At the PBEsol level, RuZr5N5 (space group C2/m) (-1.5% uniaxial strain along [100]) (remark: doubtful) shows an energy relative to the unstrained cell of 2.080 meV/atom.